formula; symmetry; functional; remark; result
Sr4SnO6; R-3c; DFT-r2SCAN; doubtful; mh* (harmonic average over directions) 5.333 m₀
BeZnTe2; I-42d; TM; -; mh* (harmonic average over directions) 0.278 m₀
Ga₃In₂N₇Sc₂; Cm, #8; DFT-PBEsol; doubtful; mh* (harmonic average over directions) 0.688 m₀
FeLiO₆Ti₂; R3, #146; DFT-PBEsol; not the ground state; "mh* (harmonic average over directions) 2.323 m₀; Hill shear modulus 72.03 GPa; Young's modulus (Voigt–Reuss–Hill average) 187.3 GPa; elastic stiffness constant C11 290.4 GPa; elastic stiffness constant C12 129.3 GPa; elastic stiffness constant C13 82.84 GPa"